Computed values

When gaseous Ir(PF3)2 (name: bis(trifluorophosphine)iridium) is calculated with ωB97M-V//ωB97X-D3(BJ), the weight of Ir-centered 5d orbitals in the relaxed anion's excess-electron orbital is 76 %, the weight of Ir-centered 6s orbitals in the relaxed anion's excess-electron orbital is 13 %, the weight of P-centered 3p orbitals in the relaxed anion's excess-electron orbital is 4 % and the √⟨r²⟩ of the excess-electron orbital at the anion's equilibrium structure is 1.4 Å.

When gaseous IrOBr3 (name: tribromooxoiridium) is calculated with ωB97M-V//ωB97X-D3(BJ), the weight of Ir-centered 5d orbitals in the relaxed anion's excess-electron orbital is 44 %, the weight of O-centered 2p orbitals in the relaxed anion's excess-electron orbital is 40 %, the weight of Br-centered 4p orbitals in the relaxed anion's excess-electron orbital is 15 % and the √⟨r²⟩ of the excess-electron orbital at the anion's equilibrium structure is 1.6 Å.

We ran ωB97M-V//ωB97X-D3(BJ) on gaseous IrOCl3 (name: trichlorooxoiridium) (remark: a ground state's spin is unsure) and found that its weight of Ir-centered 5d orbitals in the relaxed anion's excess-electron orbital is 51 %, its weight of O-centered 2p orbitals in the relaxed anion's excess-electron orbital is 25 %, its weight of Cl-centered 3p orbitals in the relaxed anion's excess-electron orbital is 23 % and its √⟨r²⟩ of the excess-electron orbital at the anion's equilibrium structure is 1.7 Å.

We ran ωB97M-V//ωB97X-D3(BJ) on gaseous IrOI2 (name: diiodooxoiridium) and found that its weight of Ir-centered 5d orbitals in the relaxed anion's excess-electron orbital is 46 %, its weight of I-centered 5p orbitals in the relaxed anion's excess-electron orbital is 29 %, its weight of O-centered 2p orbitals in the relaxed anion's excess-electron orbital is 24 % and its √⟨r²⟩ of the excess-electron orbital at the anion's equilibrium structure is 2.0 Å.

We ran ωB97M-V//ωB97X-D3(BJ) on gaseous IrI4 (name: iridium tetraiodide) (remark: a ground state's spin is unsure) and found that its weight of Ir-centered 5d orbitals in the relaxed anion's excess-electron orbital is 60 %, its weight of I-centered 5p orbitals in the relaxed anion's excess-electron orbital is 39 % and its √⟨r²⟩ of the excess-electron orbital at the anion's equilibrium structure is 2.1 Å.

When gaseous Ir(N2) (name: (dinitrogen)iridium) is calculated with ωB97M-V//ωB97X-D3(BJ) (remark: a ground state's spin is unsure), the weight of Ir-centered 5d orbitals in the relaxed anion's excess-electron orbital is 99 % and the √⟨r²⟩ of the excess-electron orbital at the anion's equilibrium structure is 1.1 Å.

When gaseous IrCp(PMe3) (name: (cyclopentadienyl)(trimethylphosphine)iridium) is calculated with ωB97M-V//ωB97X-D3(BJ), the weight of Ir-centered 5d orbitals in the relaxed anion's excess-electron orbital is 58 %, the weight of C-centered 2p orbitals in the relaxed anion's excess-electron orbital is 28 %, the weight of P-centered 3p orbitals in the relaxed anion's excess-electron orbital is 6 %, the contribution from outside the free atoms' occupied shells to the extra electron's orbital in the optimised anion is 6 % and the √⟨r²⟩ of the excess-electron orbital at the anion's equilibrium structure is 1.9 Å.